Calculated properties

Within r²SCAN, tetragonal ZrO2 in P42/nmc with Y at 6.25% and Gd at 6.25% of the cation sites and O vacancies at 3.12% of the O sites for charge neutrality (stress-free, one quasi-random Zr28Y2Gd2O62 cell) (remark: not checked against measurements) is found to have a shortest edge of the pseudocubic cell of 5.146 Å, a middle edge of the pseudocubic cell of 5.150 Å and a longest edge of the pseudocubic cell of 5.180 Å.

the polar Pca2₁ phase of Hf0.5Zr0.5O2 with 6.25 cat.% Ce (clamped to the polar phase's (111) plane at +1% biaxial strain, in its own lowest orientation, one quasi-random Hf15Zr15Ce2O64 cell) was studied in r²SCAN (remark: not checked against measurements), where its shortest edge of the pseudocubic cell equals 5.103 Å, its middle edge of the pseudocubic cell equals 5.125 Å and its longest edge of the pseudocubic cell equals 5.307 Å.

polar orthorhombic (Pca21) ZrO2 with Sc on 6.25% of the cation sites and compensating vacancies on 1.56% of the O sites (clamped to the polar phase's (111) plane at +3% biaxial strain, in its own lowest orientation, one quasi-random Zr30Sc2O63 cell) was studied in LDA (remark: not checked against measurements; the best-oriented polar phase is strongly distorted), where its shortest edge of the pseudocubic cell equals 5.073 Å, its middle edge of the pseudocubic cell equals 5.090 Å and its longest edge of the pseudocubic cell equals 5.253 Å.

Within LDA, antipolar orthorhombic (Pbca) ZrO2 (clamped to the polar phase's (001) plane at 0% biaxial strain, in its own lowest orientation) (remark: not checked against measurements) is found to have a shortest edge of the pseudocubic cell of 4.990 Å, a middle edge of the pseudocubic cell of 5.016 Å and a longest edge of the pseudocubic cell of 5.213 Å.

polar orthorhombic (Pca21) Hf0.5Zr0.5O2 with La on 6.25% of the cation sites and compensating vacancies on 1.56% of the O sites (clamped to the polar phase's (001) plane at +2% biaxial strain, in its own lowest orientation, one quasi-random Hf15Zr15La2O63 cell) was studied in LDA (remark: not checked against measurements), where its shortest edge of the pseudocubic cell equals 4.959 Å, its middle edge of the pseudocubic cell equals 5.123 Å and its longest edge of the pseudocubic cell equals 5.330 Å.

Within r2SCAN+rVV10, tetragonal (P42/nmc) ZrO2 with Sc on 6.25% of the cation sites and compensating vacancies on 1.56% of the O sites (stress-free, one quasi-random Zr30Sc2O63 cell) (remark: not checked against measurements) is found to have a shortest edge of the pseudocubic cell of 5.079 Å, a middle edge of the pseudocubic cell of 5.079 Å and a longest edge of the pseudocubic cell of 5.175 Å.

Within HSE06, Co-doped monoclinic ZrO2 (P21/c) with Co on 9.38% of cation sites and charge-compensating vacancies on 4.69% of O sites (stress-free, one quasi-random Zr29Co3O61 cell) (remark: not checked against measurements) is found to have a shortest edge of the pseudocubic cell of 5.153 Å, a middle edge of the pseudocubic cell of 5.155 Å and a longest edge of the pseudocubic cell of 5.308 Å.

antipolar orthorhombic (Pbca) Hf0.5Zr0.5O2 with Al on 3.12% of the cation sites and Ta on 3.12% of the cation sites (stress-free, one quasi-random Hf15Zr15AlTaO64 cell) was studied in r2SCAN+rVV10 (remark: not checked against measurements), where its shortest edge of the pseudocubic cell equals 4.999 Å, its middle edge of the pseudocubic cell equals 5.052 Å and its longest edge of the pseudocubic cell equals 5.219 Å.

tetragonal (P42/nmc) ZrO2 with uncompensated vacancies on 3.12% of the O sites (clamped to the polar phase's (111) plane at +2% biaxial strain, in its own lowest orientation, Zr32O62 cell) was studied in r²SCAN (remark: not checked against measurements; the tetragonal cell is distorted, and is tetragonal only on average), where its shortest edge of the pseudocubic cell equals 5.118 Å, its middle edge of the pseudocubic cell equals 5.124 Å and its longest edge of the pseudocubic cell equals 5.266 Å.

Within LDA, t-phase Hf0.5Zr0.5O2 (P42/nmc) with 3.12% Mg (cation-site basis) and 1.56% compensating O vacancies (O-site basis) (clamped to the polar phase's (111) plane at -2% biaxial strain, in its own lowest orientation, one quasi-random Zr16Hf15MgO63 cell) (remark: not checked against measurements; the tetragonal cell is distorted, and is tetragonal only on average) is found to have a shortest edge of the pseudocubic cell of 5.018 Å, a middle edge of the pseudocubic cell of 5.023 Å and a longest edge of the pseudocubic cell of 5.128 Å.

polar orthorhombic (Pca21) HfO2 (clamped to the polar phase's (011) plane at 0% biaxial strain, in its own lowest orientation) was studied in r2SCAN+rVV10 (remark: not checked against measurements), where its shortest edge of the pseudocubic cell equals 5.018 Å, its middle edge of the pseudocubic cell equals 5.044 Å and its longest edge of the pseudocubic cell equals 5.231 Å.

Within r2SCAN+rVV10, polar orthorhombic (Pca21) Hf0.5Zr0.5O2 with Ca on 3.12% of the cation sites and compensating vacancies on 1.56% of the O sites (clamped to the polar phase's (111) plane at -1% biaxial strain, in its own lowest orientation, one quasi-random Zr16Hf15CaO63 cell) (remark: not checked against measurements) is found to have a shortest edge of the pseudocubic cell of 5.031 Å, a middle edge of the pseudocubic cell of 5.068 Å and a longest edge of the pseudocubic cell of 5.229 Å.

Within GGA-PBEsol, Mg:HfO2 in the non-polar Pbcn phase, with Mg on 3.12% of cation sites and compensating V_O on 1.56% of O sites (clamped to the polar phase's (001) plane at -2% biaxial strain, in its own lowest orientation, one quasi-random Hf31MgO63 cell) (remark: not checked against measurements) is found to have a shortest edge of the pseudocubic cell of 4.915 Å, a middle edge of the pseudocubic cell of 5.116 Å and a longest edge of the pseudocubic cell of 5.722 Å.

polar orthorhombic (Pca21) ZrO2 with Mg on 3.12% of the cation sites and compensating vacancies on 1.56% of the O sites (clamped to the polar phase's (001) plane at 0% biaxial strain, in its own lowest orientation, one quasi-random Zr31MgO63 cell) was studied in r2SCAN+rVV10 (remark: not checked against measurements), where its shortest edge of the pseudocubic cell equals 5.059 Å, its middle edge of the pseudocubic cell equals 5.094 Å and its longest edge of the pseudocubic cell equals 5.261 Å.

Within r²SCAN, Pb-doped monoclinic ZrO2 (P21/c) with Pb on 3.12% of cation sites and charge-compensating vacancies on 1.56% of O sites (stress-free, one quasi-random Zr31PbO63 cell) (remark: not checked against measurements) is found to have a shortest edge of the pseudocubic cell of 5.146 Å, a middle edge of the pseudocubic cell of 5.250 Å and a longest edge of the pseudocubic cell of 5.326 Å.

Within GGA-PBEsol, t-phase Hf0.5Zr0.5O2 (P42/nmc) with 3.12% Zn (cation-site basis) and 1.56% compensating O vacancies (O-site basis) (clamped to the polar phase's (001) plane at +2% biaxial strain, in its own lowest orientation, one quasi-random Zr16Hf15ZnO63 cell) (remark: not checked against measurements; the tetragonal cell is distorted, and is tetragonal only on average) is found to have a shortest edge of the pseudocubic cell of 5.058 Å, a middle edge of the pseudocubic cell of 5.133 Å and a longest edge of the pseudocubic cell of 5.341 Å.

(La, Ta) co-doped monoclinic HfO2 (P21/c) with 6.25% La and 6.25% Ta on the cation sites (stress-free, one quasi-random Hf28La2Ta2O64 cell) was studied in LDA (remark: not checked against measurements), where its shortest edge of the pseudocubic cell equals 5.083 Å, its middle edge of the pseudocubic cell equals 5.175 Å and its longest edge of the pseudocubic cell equals 5.230 Å.

the tetragonal polymorph of ZrO2 (P42/nmc) with silicon replacing 6.25% of the host cations (clamped to the polar phase's (111) plane at -1% biaxial strain, in its own lowest orientation, one quasi-random Zr30Si2O64 cell) was studied in r2SCAN+rVV10 (remark: not checked against measurements), where its shortest edge of the pseudocubic cell equals 5.057 Å, its middle edge of the pseudocubic cell equals 5.061 Å and its longest edge of the pseudocubic cell equals 5.245 Å.

Within GGA-PBEsol, Ti-substituted Pbca ZrO2 (antipolar orthorhombic), Ti/(all cations) = 6.25% (clamped to the polar phase's (111) plane at 0% biaxial strain, in its own lowest orientation, one quasi-random Zr30Ti2O64 cell) (remark: not checked against measurements) is found to have a shortest edge of the pseudocubic cell of 5.010 Å, a middle edge of the pseudocubic cell of 5.058 Å and a longest edge of the pseudocubic cell of 5.239 Å.

t-phase ZrO2 (P42/nmc) with 6.25% Al (cation-site basis) and 1.56% compensating O vacancies (O-site basis) (clamped to the polar phase's (111) plane at +1% biaxial strain, in its own lowest orientation, one quasi-random Zr30Al2O63 cell) was studied in r²SCAN (remark: not checked against measurements), where its shortest edge of the pseudocubic cell equals 5.088 Å, its middle edge of the pseudocubic cell equals 5.092 Å and its longest edge of the pseudocubic cell equals 5.239 Å.

Ba-doped monoclinic ZrO2 (P21/c) with Ba on 6.25% of cation sites and charge-compensating vacancies on 3.12% of O sites (clamped to the polar phase's (111) plane at -2% biaxial strain, in its own lowest orientation, one quasi-random Zr30Ba2O62 cell) was studied in r²SCAN (remark: not checked against measurements), where its shortest edge of the pseudocubic cell equals 5.162 Å, its middle edge of the pseudocubic cell equals 5.166 Å and its longest edge of the pseudocubic cell equals 5.400 Å.

Within r²SCAN, tetragonal ZrO2 in P42/nmc with Gd at 3.12% and Ga at 3.12% of the cation sites and O vacancies at 1.56% of the O sites for charge neutrality (stress-free, one quasi-random Zr30GdGaO63 cell) (remark: not checked against measurements) is found to have a shortest edge of the pseudocubic cell of 5.099 Å, a middle edge of the pseudocubic cell of 5.103 Å and a longest edge of the pseudocubic cell of 5.216 Å.

Within LDA, tetragonal (P42/nmc) ZrO2 co-doped with 3.12 at.% Ba and 6.25 at.% Ta (cation basis) (stress-free, one quasi-random Zr29Ta2BaO64 cell) (remark: not checked against measurements) is found to have a shortest edge of the pseudocubic cell of 5.060 Å, a middle edge of the pseudocubic cell of 5.060 Å and a longest edge of the pseudocubic cell of 5.132 Å.

antipolar orthorhombic (Pbca) ZrO2 with Ce on 12.5% of the cation sites, with the dopants filling adjacent cation planes in turn, normal to the polar phase's b axis (stress-free, Zr28Ce4O64 cell) was studied in LDA, where its shortest edge of the pseudocubic cell equals 5.049 Å, its middle edge of the pseudocubic cell equals 5.085 Å and its longest edge of the pseudocubic cell equals 5.236 Å.